DFT results

MoNiB2(010) surface [No. 11] (film thickness 9.1 Å) was studied in DFT (PBEsol), where its surface formation energy equals 3.45 J/m2.